Computed values

When the gas-phase ion-pair formation e⁻ + RhCl2(NH2) → RhCl(NH2)⁺ + Cl⁻ + e⁻ is calculated with B2GP-PLYP-D3(BJ)//ωB97X-D3(BJ) (remark: not checked against measurements; a ground state's spin is unsure), the 0 K thermochemical threshold energy is 8.34 eV.
When dissociative ionization of gaseous SbBr by electron impact to give Sb + Br⁺ + 2 e⁻ is calculated with CCSD(T)//ωB97X-D3(BJ) (remark: not checked against measurements), the 0 K thermochemical threshold energy is 14.15 eV.
When the gas-phase dissociative electron attachment e⁻ + NEt3 → CH3CHN(CH2CH3)2 + H⁻ (parent molecule: triethylamine) is calculated with B2GP-PLYP-D3(BJ)//ωB97X-D3(BJ) (remark: not checked against measurements), the 0 K thermochemical threshold energy is 3.20 eV.
When dissociative ionization of gaseous CBrI into CBr + I⁺ + 2 e⁻ by electron impact is calculated with r2SCAN-D4//ωB97X-D3(BJ), the 0 K thermochemical threshold energy is 12.48 eV.
We ran ωB97M-V//ωB97X-D3(BJ) on e + SiH2Cl2 → H + SiHCl2+ + 2e (dissociative ionization, gas phase) (remark: not checked against measurements) and found that its 0 K thermochemical threshold energy is 11.59 eV.
When the gas-phase dissociative electron attachment e⁻ + SeH(NHMe) → SeH⁻ + NHMe is calculated with r2SCAN-D4//ωB97X-D3(BJ) (remark: not checked against measurements), the 0 K thermochemical threshold energy is -0.10 eV.
We ran CCSD(T)//ωB97X-D3(BJ) on the Cl-loss channel forming LaO⁻ in DEA to gaseous LaOCl (remark: not checked against measurements) and found that its 0 K thermochemical threshold energy is 3.77 eV.
When the gas-phase dissociative electron attachment e⁻ + CH2=CMeCOOMe → CH3C(CH2)CO + OCH3⁻ (parent molecule: methyl methacrylate) is calculated with r2SCAN-D4//ωB97X-D3(BJ) (remark: not checked against measurements), the 0 K thermochemical threshold energy is 2.57 eV.
We ran PBE0-D3(BJ)//ωB97X-D3(BJ) on the gas-phase dissociative ionization e⁻ + TiF4(SMe2) → TiF3(SMe2)⁺ + F + 2 e⁻ (remark: not checked against measurements) and found that its 0 K thermochemical threshold energy is 12.21 eV.
We ran B2GP-PLYP-D3(BJ)//ωB97X-D3(BJ) on the gas-phase dissociative electron attachment e⁻ + SiH2(OH) → SiH2 + OH⁻ (remark: not checked against measurements) and found that its 0 K thermochemical threshold energy is 2.56 eV.
When the gas-phase dissociative ionization e⁻ + Zn(CH2tBu)Cl → ZnCl + CH2tBu⁺ (rearranged) + 2 e⁻ is calculated with ωB97M-V//ωB97X-D3(BJ) (remark: not checked against measurements), the 0 K thermochemical threshold energy is 9.48 eV.
We ran CCSD(T)//ωB97X-D3(BJ) on the gas-phase dissociative ionization e⁻ + GaMe2(OH2) → GaMe(OH2) + CH3⁺ + 2 e⁻ (remark: not checked against measurements) and found that its 0 K thermochemical threshold energy is 11.27 eV.